Calculated properties

Experiment gives PbTe (Fm-3m) a band gap of 0.31 eV (rock salt, 300 K). We ran RPBE on rock-salt lead telluride (Fm-3m, no. 225) and found that its computed energy gap is 0.89 eV.

We ran r²SCAN on a (001)-oriented surface of WGeSi (Cmcm, no. 63) (film 11.5 angstroms in thickness) (remark: doubtful: it includes the strain energy of another functional's geometry) and found that its surface energy σ is 2.09 J m⁻².

We ran LDA on neutral antisite silicon on the cobalt sublattice in B20 cobalt monosilicide (32 atoms per supercell) and found that its computed E_LUMO − E_HOMO is 0.000 eV.

We ran MACE-MPA-0 (machine-learned potential) on a neutral Sn vacancy (site 1 of 2) in TiSn2S3Se3 (P3m1) (36-atom cell, from the pure elements) (remark: doubtful: it includes the strain energy of another functional's geometry) and found that its E_form is 2.72 eV.

We ran HSE on magnesium replacing silver in scandium silver oxide (ScAgO2) (P6_3/mmc, no. 194) (x_Mg = 12.5%) (remark: doubtful: the k-mesh, or the interpolation on it, may be too coarse) and found that its net magnetic moment of the simulation cell (spin only) is 1 μB and its maximum spin magnetic moment on a single atom is 0.072 μB.

When In4SbAsP2 (P-42m) is calculated with HSE, the computed energy gap is 0.16 eV.

We ran r²SCAN on thallium replacing cadmium (next to 3 S and 1 Te) in ordered Cd0.5Mg0.25Zn0.25S0.75Te0.25 (Pm, no. 6) (substitution level 1/8) and found that its net magnetic moment of the simulation cell (spin only) is 0.998 μB and its maximum spin magnetic moment on a single atom is 0.165 μB.

We ran MACE-MPA-0 (machine-learned potential) on a neutral S-on-Se antisite in LiCrSSe (R3m) (28-atom cell, from the pure elements) and found that its E_form is -0.25 eV.